First-principles data

When Ti1 Zn3 Zr2 (P4/mmm) is calculated with GGA-PBEsol, the bulk modulus is 121 GPa.
We ran HISS on Ca1 Ga3 La2 (P4/mmm) (remark: without LO-TO splitting) and found that its highest zone-center phonon is 190 cm⁻¹.
When As4 Ge1 S1 Te6 (P-3m1) (on the lattice of GeSb4STe6) is calculated with r²SCAN+rVV10, the density of states within about 0.4 eV of the Fermi level is 0.194 states/eV per atom.
When Cs3F2Br (P-3m1) (-1.5% biaxial strain in the (10-10) plane) is calculated with PBEsol+D3, the volume is 30.3 Å³ per atom.
We ran r²SCAN+rVV10 on Pb1 Se2 Zn1 (R3m) and found that its volume is 26.8 Å³ per atom.
When In2 Na2 O1 Se3 (C2) is calculated with GGA-PBEsol, the volume is 25.3 Å³ per atom.
We ran vdW-DF-cx on Ba2 Cu1 Mo1 N1 (P4/mmm) and found that its magnetic moment is 0.29 μB per atom.
When Ga1 Hf2 Ti1 (P4/mmm) is calculated with HSE06, the density of states within about 0.2 eV of the Fermi level is 0.598 states/eV per atom.
We ran LDA on Ag1 Cd2 In1 S4 (I-42m) (-3% biaxial strain in the (001) plane) and found that its lowest optical phonon at the zone centre (negative if imaginary) is 40.07 cm⁻¹.
We ran LDA on In1 Pd2 Zr1 (P6₃/mmc) and found that its density of states within about 0.2 eV of the Fermi level is 0.644 states/eV per atom.
We ran r²SCAN on Ag1 Sr4 (Pm-3m) (remark: doubtful) and found that its density of states within about 0.2 eV of the Fermi level is 1.037 states/eV per atom.
When Ag1 Y1 (Cmcm) is calculated with AM05 (remark: without LO-TO splitting), the highest zone-center phonon is 160 cm⁻¹.